[rev-vdW-DF2] CH2OH adsorbed on the Mo(321) surface precovered with 2.7 × 10^14 CH2CHCH2/cm², slab area 1.11 × 10⁻¹⁴ cm² per cell (remark: this method missed its lab check on clean surfaces): ΔE_form with CH4, H2O and H2 gases as the energy reference = 0.61 eV, change in E_ads with respect to the pristine surface (positive = less strongly bound) = 0.31 eV
[RPBE//rev-vdW-DF2] COOH adsorbed on Ru(0001) precovered with 2.9 CH2CHCH2 per nm², 1.02 nm² cell (remark: the same calculation in rev-vdW-DF2 missed its lab check on clean surfaces): ΔE_form with H2O, CH4 and H2 gases as the energy reference = 2.28 eV, change in E_ads with respect to the pristine surface (positive = less strongly bound) = 0.40 eV
[optB88-vdW//rev-vdW-DF2] Al(CH3) adsorbed on Al-terminated Al3Ta(110) precovered with 17.2 Al per nm², 1.4 nm² cell (remark: the same calculation in rev-vdW-DF2 missed its lab check on clean surfaces): formation energy (reference species: Al(s), CH4(g), H2(g)) = 0.45 eV, change in E_ads with respect to the pristine surface (positive = less strongly bound) = -0.14 eV
[r²SCAN] O interstitial near the amorphous SiO2/amorphous InGaZnO4 interface, 5.1 Å into the amorphous InGaZnO4 from interface 1, bonded to 1 O at charge +2, bonded to 1 Ga + 1 In + 1 Zn at charge 0, Fermi level at the VBM of amorphous InGaZnO4, against O2 molecules (remark: one site in one model; includes a wider rearrangement of the stack; not converged with the cell's size; its depth differs with its charge; not checked against measurements): E_form(q = +2) = -0.29 eV
[HISS] N vacancy near the interface of SiO2 on Si3N4 (model 2), 2.2 Å deep in amorphous Si3N4 measured from interface 2, site bonded to 3 Si atoms, Fermi level at its own VBM, N2 molecules as reservoir (remark: one site in one model; the defect moves or rebonds away from this site; not checked against measurements): E_form(q = -3) = 17.13 eV
[RPBE//rev-vdW-DF2] CHCHCCH adsorbed on Ir(100) (remark: the same calculation in rev-vdW-DF2 missed its lab check): formation energy w.r.t. CH4(g) + H2(g) = 4.22 eV
[r²SCAN] interstitial O defect in the near-interface region of a SiO2/4H-SiC(11-20) stack, located 0.8 Å inside the amorphous SiO2 layer from interface 1, coordinated by 2 Si at charge 0 and by 2 Si at charge -2, Fermi level set to the 4H-SiC VBM, chemical potential from the O2 molecule (remark: one site in one model; the defect moves or rebonds away from this site; not checked against measurements): E_form(q = 0) = -0.98 eV
[r²SCAN+rVV10//rev-vdW-DF2] CCCC(CF)O adsorbed on η2-CuAl(001) terminated by Al and Cu (axes b < c < a) (remark: the same calculation in rev-vdW-DF2 missed its lab check; the surface itself rearranges): formation energy relative to CH4(g), H2O(g), HF(g) and H2(g) = 10.24 eV
[optB88-vdW//rev-vdW-DF2] CHOH adsorbed on the Rh(211) surface precovered with 2.8 × 10^14 CH2CHCH2/cm², slab area 1.07 × 10⁻¹⁴ cm² per cell (remark: the same calculation in rev-vdW-DF2 missed its lab check on clean surfaces): ΔE_form with CH4, H2O and H2 gases as the energy reference = 1.15 eV
[HSE06] V_Ga near the interface of SiO2 on the polar faces of Al0.25Ga0.75N, 0.8 Å into the Al0.25Ga0.75N from interface 1, the metal face, (0001), of Al0.25Ga0.75N against SiO2, at a site bonded to 3 N + 1 O, Fermi level at the VBM of Al0.25Ga0.75N, against α-Ga (remark: one site in one model; includes a wider rearrangement of the stack; not converged with the cell's size; a hybrid's energy for a metal is a doubtful reference; not checked against measurements): E_form(q = -1) = 8.51 eV, E_form(q = -3) = 13.42 eV
[HISS] O interstitial near the amorphous Al2O3/amorphous SiO2 interface, 2.7 Å into amorphous Al2O3 from interface 1, bonded to 1 Al + 1 Si at charge 0 and to 3 Al at charge -2, E_F at the VBM of amorphous Al2O3, vs O2 molecules (remark: one site in one model; the defect moves or rebonds away from this site; not checked against measurements): E_form(q = 0) = 1.35 eV
[HSE06] interface-adjacent H interstitial at the coherent In0.5Ga0.5P/GaAs(001) heterointerface, 0.4 Å into the GaAs from interface 1, bonded to 1 P at charge +1, bonded to 1 Ga at charge -1, Fermi level at the VBM of GaAs, against H2 molecules (remark: one site in one model; its depth differs with its charge; not checked against measurements): E_form(q = -1) = 2.30 eV